Simulation summary

crystal, symmetry, system, experiment, functional, remark, result
O₁₂Si₃Te₂, R3̄, -, -, DFT-r2SCAN, -, mean atomic volume 13.2 Å³ per atom
Ta4NiSi, I422, -, -, "a learned potential, harmonic, on a structure that the potential relaxed and DFT didn't", -, "lowest Γ-point optical phonon frequency from a machine-learned potential (negative if imaginary) 96 cm-1; maximum phonon frequency at Γ from a machine-learned interatomic potential (no NAC) 411 cm-1; MLIP-predicted frequency of the softest cell-doubling mode (negative for an unstable mode) 73 cm-1; largest imaginary phonon frequency from a machine-learning potential (given as negative, 0 if none) 0 cm-1; maximum phonon frequency (machine-learning potential) 412 cm-1; first moment of the normalised phonon DOS from a machine-learned potential 188 cm-1"
strontium copper silicide SrCu₂Si₂, I4/mmm, (102)-oriented surface, -, DFT-r2SCAN, -, surface energy 1.07 J m⁻²
Co₄Fe₈Se₉Te₃, Pm, -, -, DFT-r2SCAN, -, maximum on-site magnetic moment 3.16 μB; spontaneous magnetization 0.00 T; ferromagnetic stabilization energy relative to the lowest competing magnetic order -213 meV per magnetic atom
AlCd₂Cs₂InTe₆, C2/c, temperature: 300, -, "self-consistent phonons (a learned potential corrected by r2SCAN, on DFT's structure as the potential relaxed it when warm)", -, "lowest temperature of dynamical stability from SCPH with an r2SCAN-corrected MLIP 0.0 K; lattice anharmonicity σ at 300 K (SCPH with an r²SCAN-corrected force field, zero-point effects omitted) 0.25"
BiPSn₄Te₄, R3m, -, -, DFT-r2SCAN, -, mean atomic volume 31.1 Å³ per atom
magnesium gallium nitride Mg₆Ga₂N, P4/mmm, -, -, DFT-r2SCAN, -, net magnetization 0.00 μB/atom
AuPS₄Zn(101) slab, I4̄, -, -, r2SCAN+rVV10, -, surface energy 0.34 J m⁻²
sodium lanthanum zinc oxide NaLaZn₂O₄, P2₁/c, -, -, DFT-r2SCAN, -, formation energy -2.23 eV atom⁻¹
IrP2, P21/c, temperature: 300, -, Boltzmann equation in r2SCAN, -, "average lattice thermal conductivity at 300 K from the Boltzmann transport equation with r2SCAN 51.18 W m⁻¹ K⁻¹; lowest directional κL at 300 K (r2SCAN, phonon BTE) 46.23 W m⁻¹ K⁻¹; highest-to-lowest directional ratio of lattice thermal conductivity κl at 300 K obtained by solving the BTE with r2SCAN force constants 1.16; mean relative phonon linewidth at 300 K (r2SCAN) 0.3 %; coherence fraction κC/(κP + κC) at 300 K from r2SCAN BTE calculations 0.19 %"
As₂In₄Se₉, P31m, -, -, r2SCAN+rVV10, -, mean atomic volume 24.8 Å³ per atom
Li₂NiOsIr₄ intermetallic, Pmm2, "(100)-oriented surface, spin-restricted", -, DFT-r2SCAN, -, surface energy 2.00 J m⁻²
Nb₆IrAl intermetallic, Pm3̄, -, -, DFT-r2SCAN, -, net magnetization 0.00 μB/atom
Bi5V3O15, P1, temperature: 300, -, Boltzmann equation in the hybrid HSE06, -, HSE06-BTE ⟨κl⟩ at 300 K 1.11 W m⁻¹ K⁻¹; smallest principal value of the HSE06 BTE lattice thermal conductivity tensor at 300 K 0.74 W m⁻¹ K⁻¹; max-to-min anisotropy ratio of the phonon thermal conductivity at 300 K from HSE06 BTE calculations 2.14; average frequency-normalised phonon broadening at 300 K at the HSE06 level 3.9 %; relative coherence contribution to the lattice thermal conductivity at 300 K (HSE06) 33 %
O3-NaO₂Sc, -, -, -, DFT-HSE06, -, computed lowest direct bandgap 6.58 eV; ρ 3.55 g cm⁻³; E_compound − E_competing phases -186 meV atom⁻¹
lanthanum manganese oxide LaMn₇O₁₂, Im3̄, -, -, DFT-r2SCAN, -, mean atomic volume 10.4 Å³ per atom
Ag₂BaLiMg₂Sb₄Y, P2₁/m, -, -, DFT-r2SCAN, -, net magnetization 0.00 μB/atom
Cs₇Ag₄ intermetallic, C2/m, -, -, "r2SCAN+rVV10, harmonic", -, "lowest Γ-point optical phonon frequency (r2SCAN, negative if imaginary) 3 cm-1; highest zone-centre mode frequency from r²SCAN, neglecting LO–TO splitting 195 cm-1; lowest r2SCAN vibrational frequency among modes that double the unit cell (negative for an imaginary mode) 1 cm-1; frequency of the most unstable phonon mode from r2SCAN (negative, or 0 if all modes are stable) 0 cm-1; phonon cutoff frequency from r2SCAN 195 cm-1; phonon DOS centroid (r2SCAN) 53 cm-1"
Ca₄GeN₈Si₃, P4̄, -, -, DFT-r2SCAN, -, mean atomic volume 12.3 Å³ per atom
mercury tungsten oxide Hg₂WO₄, C2/c, -, -, the Bethe-Salpeter equation (on r2SCAN's bands), -, "BSE binding energy of the lowest singlet exciton 0.382 eV; energy offset ΔE of the lowest optically bright exciton from the lowest singlet state 0.000 meV; offset above S1 of the lowest singlet exciton that is not optically dark 0.000 meV; total oscillator strength f_tot of the first bright exciton 0.22 per nm³; oscillator strength f of the lowest-energy bright exciton, maximized over light polarization 0.7 per nm³"
β-BeO, -, -, BeO (P63mc): thermal conductivity 250 W/(m K) (substrate), Boltzmann equation in r2SCAN, -, "coherence fraction κC/(κP + κC) at 300 K from r2SCAN BTE calculations 0.21 %; highest-to-lowest directional ratio of lattice thermal conductivity κl at 300 K obtained by solving the BTE with r2SCAN force constants 1.88; lowest directional κL at 300 K (r2SCAN, phonon BTE) 159.85 W m⁻¹ K⁻¹; ⟨Γ/ω⟩ (phonon BTE, r2SCAN, 300 K) 0.28 %; mean phonon thermal conductivity at 300 K calculated with the r2SCAN functional 206.7 W m⁻¹ K⁻¹"
As₂Ga₃GeSb(110) slab, Imm2, -, -, r2SCAN+rVV10, -, surface energy 0.86 J m⁻²
Ti₃Mo₃Ga₂ intermetallic, R32, -, -, DFT-r2SCAN, -, mean atomic volume 15.5 Å³ per atom
calcium indium nitride CaIn₃N₄, P4̄3m, -, -, r2SCAN+rVV10, the magnetic order is undecided, maximum on-site magnetic moment 0.22 μB; spontaneous magnetization 0.09 T; magnitude of the spin polarization at the Fermi level 100 %; ferromagnetic stabilization energy relative to the lowest competing magnetic order 4 meV per magnetic atom